With a constant relaxation time in r²SCAN, we obtain for Cs2NiAs2 (Cmcm) (temperature: 600, doping: 20) a Seebeck coefficient at 600 K and an electron concentration of 10²⁰ cm⁻³ in the constant relaxation time approximation of -295 μV K⁻¹ and a Seebeck coefficient at 600 K and a hole concentration of 10²⁰ cm⁻³ in the constant relaxation time approximation of 339 μV K⁻¹.

Calculations on RbAgS (P63/mmc) with r²SCAN+rVV10 yield a formation energy ΔE_cp relative to the most competing phases of -8 meV atom⁻¹.